Calculated properties

carbon-doped polar orthorhombic HfO2 (space group Pca2_1), C on 1.56% of anion sites, compensating V_O on 1.56% of O sites, Hf32CO62 cell at zero stress, coherent polarization reversal in which polar layers become spacers and vice versa
functional: r2SCAN+rVV10
remark: this method missed its lab check; another path to the same state is lower; real films switch at far lower fields
theoretical intrinsic coercivity from the steepest slope of the polarization-reversal path, forward: 15.2 MV/cm
backward-switching intrinsic E_c, from the steepest gradient of the energy–polarization path: 15.2 MV/cm

bare, unpassivated (001) surface of the C54 polymorph of TiSi2, C atom (bonded to H and 2 C; one of 5 alike) of intact adsorbed aniline, adsorbed at a surface density of 0.64 × 10¹⁴ per cm²
functional: r2SCAN ΔSCF on r2SCAN+rVV10 geometries
remark: not checked against measurements; the thin slab distorts; the surface is metastable, as it has a lower form; a bond of the surface opens
core-level C 1s binding-energy shift (relative to C bonded to H and 2 C in gaseous aniline, a mean over 5 such atoms, after adding the adsorbate-free surface's work function): -1.39 eV
initial-state part of the C 1s shift (relative to C bonded to H and 2 C in gaseous aniline, a mean over 5 such atoms, after adding the adsorbate-free surface's work function): 1.25 eV
final-state (screening) part of the C 1s shift (relative to C bonded to H and 2 C in gaseous aniline, a mean over 5 such atoms, after adding the adsorbate-free surface's work function): -2.64 eV

gaseous GeH(OH)2, name: hydridodihydroxogermanium
functional: binary-encounter-Bethe (BEB) theory on G0W0 levels//ωB97X-D3(BJ)
remark: not checked against measurements
total EI cross section (10 eV): 0.116 Å²
total EI cross section (12 eV): 0.313 Å²
total EI cross section (15 eV): 1.09 Å²
total EI cross section (20 eV): 2.72 Å²
total EI cross section (30 eV): 5.13 Å²
total EI cross section (50 eV): 7.21 Å²

Sb_Se defect in a free-standing GaSe monolayer
functional: r2SCAN+rVV10
remark: such values missed their lab check
(0/+) CTL above the VBM: 0.01 eV
(0/+) CTL below the CBM: 2.58 eV
(+1/0) charge transition level relative to the vacuum level: -6.07 eV
(−/0) CTL above the VBM: 0.89 eV
(−/0) CTL below the CBM: 1.70 eV
(0/-1) charge transition level relative to the vacuum level: -5.19 eV